Computed values

## amorphous 4:1:1 indium-gallium-zinc oxide, Ga atom (bonded to 4 O; 3.77 Å from the defect) at interstitial H (charge -1; as H on metal; nearest metals In at 1.8 Å, In at 2.1 Å, Zn at 3.0 Å, In at 3.1 Å and In at 3.4 Å)
HSE06 on r2SCAN geometries results
remark: such values missed their lab check; a learned potential made the glass; usually not the lowest form at this charge
⁷¹Ga quadrupole coupling constant (C_Q): 6.9 MHz

## amorphous In-Ga mixed oxide with a molar In-to-Ga ratio of 2:1, O atom (bonded to 2 In and 2 Ga; 3.04 Å from the defect) at interstitial H (charge -1; as a hydroxyl; nearest metals Ga at 2.4 Å, In at 2.5 Å, In at 2.6 Å, In at 2.6 Å and In at 2.9 Å)
LAK on r2SCAN geometries results
remark: such values missed their lab check; a learned potential made the glass; it may ionize in a larger cell; metals trap two of the electrons, and in HSE06 such forms are almost never as stable as charge +1
oxygen-17 quadrupolar coupling C_Q: 3.44 MHz

## α-cristobalite SiO2(101) with a single-silanol density of 4.9 nm⁻², band of the C-H stretch of CH bonded to two C and Ru (5 modes per cell) at the reacting site before the step O-Ru(C5H5)(CO)2* + H2O → O-Ru(OH)(CO)2* + CpH (earlier: RuCpEt(CO)2 binds at O-H and loses Et as C2H6), 1.6 nm² surface cell
rev-vdW-DF2 results
remark: not checked against measurements
per-cell infrared absorption intensity for light polarized normal to the surface: 7.0 km/mol

## polar orthorhombic (Pca21) Hf0.5Zr0.5O2 with Sr on 6.25% of the cation sites and Ta on 12.5% of the cation sites, stress-free, one quasi-random Hf13Zr13Ta4Sr2O64 cell
DFT (PBEsol) results
remark: not checked against measurements
a: 5.255 Å
b-axis lattice parameter: 5.046 Å
lattice constant c: 5.098 Å